Computed values

Within optB88-vdW, CoPdNi6 (P-6m2) is found to have a magnetization M of 0.70 μ_B/atom. Fe₂In₃ (P3̄m1) (+1% biaxial strain in the (0001) plane) was studied in WC, where its magnetization M equals 0.90 μ_B/atom. Br₃RbV (P6₃/mmc) (+1.5% uniaxial strain along [1-100]) was studied in r²SCAN, where its magnetization M equals 0.60 μ_B/atom. Ba₂O₆RuSr (Fm3̄m) was studied in r²SCAN, where its magnetization M equals 0.20 μ_B/atom.